{"formula": "TiAuAl", "sg": "I4mm", "xc": "r2SCAN-L", "V/N [A^3/atom]": 16.3}
{"formula": "IrRhCdIn", "sg": "F-43m", "xc": "HSE", "incompressibility [GPa]": 178}
{"formula": "VIrGe", "sg": "F-43m", "xc": "PBE0-1/3", "computed energy band gap [eV]": 2.57}
{"formula": "HfNb2Se5Te", "sg": "Cm", "xc": "rVV10", "V/N [A^3/atom]": 24.5}